First-principles data

When polar orthorhombic Hf0.5Zr0.5O2 with Ti substituting for 12.5% of the cations ((001) film at +2% biaxial strain, one quasi-random Hf14Zr14Ti4O64 cell) is calculated with LDA (remark: not checked against measurements), the cell length a is 5.275 angstrom, the b-axis lattice parameter is 5.052 angstrom and the c is 4.934 angstrom. When Ru(CH2CHCHCH2)(CO)3(ads) → Ru(CO)3(ads) + CH2CHCHCH2(ads) on Ru(0001) is calculated with rev-vdW-DF2, the TS Ru···C distance (bond cleavage) is 2.33 angstrom, the magnitude of the imaginary frequency at the transition state in the rigid-slab approximation is 128 cm^-1, the q_Bader(ads) at the TS is -1.19 e and the zero-point energy contribution to the forward activation barrier is -0.02 eV.